First-principles data

## F9 Sn1 Tl3 V2 in P-3m1
r²SCAN+U results
distance to the convex hull: 90 meV/atom
density: 6.78 g/cc
E_form (SOC): -2.393 eV per atom

## C4H3N3O in Pna21
r²SCAN+rVV10 results
distance to the convex hull: 226 meV/atom
E_coh per atom: 5.16 eV per atom
density: 1.68 g/cc

## F6 In1 Pt1 in P-1
r2SCAN results
distance to the convex hull: 71 meV/atom
E_coh per atom: 3.69 eV per atom
density: 6.35 g/cc
E_form (SOC): -2.034 eV per atom

## O6 Sc1 Sr2 W1 in P-1
r²SCAN+U results
distance to the convex hull: 0.0 meV/atom
density: 6.40 g/cc